Calculated properties

Within AM05, Au replacing Zr in Al₄Zr₂C₅ in R3̄m (1 in 8) is found to have a DOS near EF (about ±0.4 eV) of 0.220 states/eV per atom.
BaPdGe in P2₁3 was studied in r2SCAN+SOC, where its DOS near EF (about ±0.4 eV) equals 0.317 states/eV per atom.